{"compound": "orthorhombic AuCu5", "space_group": "#65", "system": "(100)-oriented surface, 11.0 Å thick film", "method": "r2SCAN+D3(BJ)+SOC", "density of states N(E) averaged over approximately EF ± 0.2 eV [states/eV per atom]": 0.294}